DFT results

- α-aluminum(III) oxide, P(Al), net spin 1 μB at charge -3 and 0 μB at charge -4: HISS (remark: one charge is never the lowest (negative U); an unsure charge correction) mass-weighted displacement ΔQ between the charge states (-3/-4) 3.21 amu^½ Å, largest displacement of an atom between the charge states (-3/-4) 0.31 Å
- non-crystalline SiOₓ of composition x = 1.5 (Si44O66 cell), reaction Si-O + H2O → Si-OH + H-O of one molecule with one Si-O bond, at one 1.6 Å bond picked as typical, with the attacked Si bonded to 4 O, and the leaving O to 2 Si at an angle of 156° to the bond: r2SCAN+rVV10 (remark: this method missed its lab check on reaction energies; the glass is a bond-switching model; the attacked bond doesn't fully break) reaction energy (from the free gas and the empty glass, negative if favourable) 0.35 eV
- the gas-phase dissociation Me2SO⁺ → CH3S(O)CH2⁺ (rearranged) + H, parent molecule: dimethyl sulfoxide: ωB97M-V//ωB97X-D3(BJ) (remark: not checked against measurements) dissociation energy at 0 K 2.77 eV
- low-density a-InGaZnO4 (ρ = 4.75 g/cm³), Zn atom (bonded to 4 O; 3.52 Å from the defect) at interstitial H (charge -1; as H on metal; nearest metals Ga at 1.6 Å, In at 2.2 Å, Zn at 3.5 Å, Zn at 3.8 Å and In at 4.0 Å): LAK on r2SCAN geometries (remark: such values missed their lab check; a learned potential made the glass; usually not the lowest form at this charge) quadrupole coupling C_Q of ⁶⁷Zn 22.9 MHz
- gas-phase dissociative electron attachment e⁻ + 4-MeOC6H4NH2 → C7H8NO⁻ (SMILES COc1ccc([NH])cc1) + H, parent molecule: 4-methoxyaniline: B2GP-PLYP-D3(BJ)//ωB97X-D3(BJ) (remark: not checked against measurements) thermochemical threshold energy at 0 K 2.32 eV
- fluorine-passivated Si(100)-2×1 surface with one fluorine atom on each dimer atom, etch step (*Si)CF3 + HF(g) → *SiF + CHF3(g) (HF breaking the last C-Si back bond; once the site has reacted with 2 F2; C in place of the reacting Si atom), 1.18 nm² cell: r2SCAN+rVV10 (remark: may include the relief of strain in an etched pit) zero-point correction to the reaction energy (from the separated reactants to the separated products) 0.12 eV
- isolated neutral Pd–Ag atom pair, lowest electronic state found, head-on collision, by centre-of-mass energy: scalar-relativistic Hartree-Fock (remark: not checked against measurements) distance of closest approach (at 1 eV) 2.181 Å, distance of closest approach (at 3 eV) 2.000 Å, distance of closest approach (at 10 eV) 1.746 Å, distance of closest approach (at 30 eV) 1.491 Å, distance of closest approach (at 100 eV) 1.198 Å, distance of closest approach (at 300 eV) 0.939 Å
- Si0.5Ge0.5(100)-(2×1), with one H on each dimer atom, butanethiol adsorbed, 1.22 nm² cell: r2SCAN+rVV10 (remark: not checked against measurements; one random arrangement of the alloy) molecular adsorption energy (negative if bound) -0.39 eV
- gaseous Zn(OSiMe3)2, name: bis(trimethylsiloxo)zinc: B2GP-PLYP-D3(BJ)//ωB97X-D3(BJ) (remark: not checked against measurements) vertical ionization energy 9.94 eV, adiabatic ionization energy 8.94 eV, adiabatic electron affinity 0.71 eV, anion vertical detachment energy 2.27 eV
- tetragonal HfSiV [P4/nmm, #129], r2SCAN structure: PBEsol + Boltzmann transport with a constant mean free path (remark: the same calculation in r2SCAN missed its lab check; so anisotropic that a polycrystal's value can lie far from the mean) apparent carrier density from the size of the mean Hall coefficient at 295 K 3.93 ×10²² cm⁻³, Hall mobility at 295 K per nm of mean free path 0.970 cm²/(V s)
- transition state for N diffusion into Ni/Si-terminated NiSi(111), axes b < a < c, the most weakly bound atom of an adsorbed layer of 10.4 N atoms/nm² (8 per cell), with the others left on the surface, between its most stable site up to 2.15 Å deep and that 2.15 to 4.3 Å deep: rev-vdW-DF2 (remark: a whole plane shifted sideways, so it may depend on the slab's size) height of N above the clean surface's top atoms -2.89 Å, distance from N to the nearest Si 1.80 Å, distance from N to the nearest Ni 1.97 Å, distance from N to the nearest other N of the layer 3.21 Å, Bader charge of N -1.81 e
- hexagonal cobalt metal [P63/mmc, #194], cleavage fracture on a (0001) plane decorated with Zr_Co substitutional defects, 4.78 Zr per nm² or 1 per 4 primitive cells of the plane, neutral cell, cut between atomic planes 1.98 Å apart: PBEsol traction (at a rigid opening of 0.25 Å) 24.8 GPa, traction (at a rigid opening of 0.45 Å) 31.5 GPa, traction (at a rigid opening of 0.58 Å) 32.4 GPa, traction (at a rigid opening of 0.65 Å) 32.1 GPa, traction (at a rigid opening of 0.9 Å) 28.2 GPa, traction (at a rigid opening of 1.4 Å) 17.8 GPa
- dissociative electron attachment to gas-phase PO2H yielding P(O)H⁻ + O: ωB97M-V//ωB97X-D3(BJ) (remark: not checked against measurements) thermochemical threshold energy at 0 K 4.73 eV
- clean (111)-oriented platinum surface, one impact of a neutral 6.8 eV Xe atom, incident at 45° from the normal, on a line that passes 1.53 Å from Pt at the top and 1.54 Å from Pt at the top, slab at 0 K, depths below the host's highest atom, negative above it: r2SCAN molecular dynamics (remark: one trajectory, not a mean) kinetic energy of the slab (at 393.9 fs) 1.12 eV
- In-Ga-Zn oxide (amorphous, 3:1:2 metal atomic ratio), O atom (of a hydroxyl; neighbours Zn at 2.01 Å (which has 5 O), Zn at 2.04 Å (4 O), Zn at 2.08 Å (5 O); H at 1.007 Å; 1.01 Å from the defect) at interstitial H (charge +1; as a hydroxyl; nearest metals Zn at 2.3 Å, Zn at 2.3 Å, Zn at 2.5 Å, In at 2.6 Å and In at 2.7 Å): HSE06 on r2SCAN geometries (remark: such values missed their lab check; a learned potential made the glass) quadrupole coupling C_Q of ¹⁷O -3.68 MHz, field-gradient asymmetry η 0.88
- the gas-phase protolysis Ir(acac)(CO)2 + HCl → IrCl(CO)2 + Hacac, Hacac: acetylacetone (enol), acac: acetylacetonate: PW6B95-D3(BJ)//ωB97X-D3(BJ) (remark: the same calculation in ωB97M-V missed its lab check on transition metals' reaction enthalpies) reaction enthalpy at 298 K 81.1 kJ/mol